Computed values

Ge4SSe3 in P-1, triclinic | PBE (remark: doubtful: it includes the strain energy of another functional's geometry) | energy relative to the Pm ordering: -0.783 meV/atom
TbCo4B4 (terbium cobalt boride) in P42/nmc, tetragonal | PBE | formation energy: -0.50 eV/atom
tetragonal perovskite PbTiO3 | PW91 (remark: doubtful: it relaxed to a cell whose proportions differ from the given one's by over 8%) | computed minimum direct energy gap: 2.880 eV
NaBiSe2 (sodium bismuth selenide) in R-3m, rhombohedral | PBEsol | ρ_calc: 6.129 g cm⁻³ | mean distance to the closest neighbouring atom: 2.958 Å | lattice constant a: 4.168 Å | c lattice constant: 21.06 Å | mean Na-site bond distance (CN = 6): 3.021 Å; vs measured: NaBiSe2 (NaCl type, disordered cations, Fm-3m): density = 6.4 g/cm³ (powder, pycnometer)
SnWO5 (tin tungsten oxide) in Pmn21, orthorhombic, ε_[001] = +2.4%, uniaxial | PBE | electron effective mass: 0.68 m_e
GaBPSb in Pmm2, orthorhombic | rVV10 (remark: doubtful: it includes the strain energy of another functional's geometry) | formation energy: 0.13 eV/atom
In2AlAs3 (indium aluminum arsenide) in I-4m2, tetragonal | PBEsol | shear modulus (VRH average): 29.97 GPa | E_Hill: 77.20 GPa | C11: 107.9 GPa | C12: 27.88 GPa | C13: 47.33 GPa
InGaPAs in Cm, -2.25% biaxial strain in the (001) plane, other dimensions held | HSE06@PBE | computed minimum direct energy gap: 1.031 eV
Ge3Si3N8 in R-3m, +1.5% biaxial strain in the (0001) plane | PBE | electron effective mass: 0.33 m_e
Sc2Au2O3Se3 in C2, monoclinic, ε_[100] = -0.5%, uniaxial | PET-OMAD-S+D3(BJ) (machine-learned potential) | strain energy per atom: 0.213 meV/atom | uniaxial normal stress (compression negative): -0.786 GPa
HfMoO5 (hafnium molybdenum oxide) in Pm, monoclinic | PBE | lattice constant a: 3.964 Å | b: 3.796 Å | c lattice constant: 6.563 Å | ρ_calc: 6.038 g cm⁻³ | mean distance to the closest neighbouring atom: 1.889 Å | angle β between the conventional lattice vectors a and c: 99.31 deg
CuGeO2 in Cm | rev-vdW-DF2 | net spin moment: 0.10 Bohr magnetons per atom